Computed values

PBEsol ΔSCF on r2SCAN+rVV10 geometries gives a surface Hf atom (bonded to 6 O, and to O and C of the adsorbate; 1.6 Å below the adsorbate-free surface's top heavy atom) beside intact adsorbed CO2 on hydroxylated m-HfO2(-111) slab with 2.3 singly coordinated and 2.3 bridge-bonded OH groups per nm² of surface (adsorbed at a surface density of 0.76 × 10¹⁴ per cm²) (remark: its lab check passed, but had no case like this; its calibration, in a metal, may not carry over; at best metastable, as a reacted form is lower; less sure for a transition metal in a compound) a Hf 4f7/2 core ionization energy (relative to the vacuum level of the surface with no adsorbate, calibrated using one experimental peak) of 21.30 eV.